Simulation summary

compound  space group  theory  result
Ba2Pt4CuSn3  P-4m2  r2SCAN  Cu NQCC (absolute value) 6.39 MHz; highest Cu NQR frequency 3.19 MHz
PtCrTiO6  P42nm  r2SCAN  Ti NQCC (absolute value) 12.1 MHz; highest Ti NQR frequency 2.58 MHz